First-principles data

Compound, Space group, Theory, Cell length a [Å], c [Å], ρ [g/cm^3], Average nearest-neighbor distance [Å], Minimum atomic pair distance r_min [Å]
Sc2MoO6, "P42/mnm, No. 136", HSE06, 4.742, 9.280, 4.487, 1.945, 1.896